Calculated properties

## alpha-Ga2O3 (space group R-3c, #167), As at the Ga position (As_Ga), q = +2
r²SCAN + T-matrix results
remark: not checked against measurements; the defect's scattering is probably a little low; a charged defect's resonance can depend on the cell's size
lowest resonant phonon-scattering frequency (sharp or broad, from the scattering phase shifts): 4.1 THz

## 4H-SiC, In at the C position (In_C), 4H, C(h) site, charge state +2, 3 unpaired electrons
r²SCAN + T-matrix results
remark: not checked against measurements; the defect's scattering is probably a little low; a charged defect's resonance can depend on the cell's size; leaves out scattering by the defect's spin or reorientation
lowest resonant phonon-scattering frequency (sharp or broad, from the scattering phase shifts): 3.0 THz

## C (space group Fd-3m), Cl on C's site, charge +2, 1 unpaired electron
HSE06 (partly with r²SCAN force constants) + T-matrix results
remark: not checked against measurements; leaves out scattering by the defect's spin or reorientation; from a small supercell, whose images affect the defect strongly; the force constants are rough
lowest resonant phonon-scattering frequency (sharp or broad, from the scattering phase shifts): 7.7 THz

## α-Al2O3 (space group R-3c, #167), H at an interstitial site (H_i), q = -1
r²SCAN + T-matrix results
remark: not checked against measurements; the defect's scattering is probably a little low; a charged defect's resonance can depend on the cell's size
lowest resonant phonon-scattering frequency (sharp or broad, from the scattering phase shifts): 6.7 THz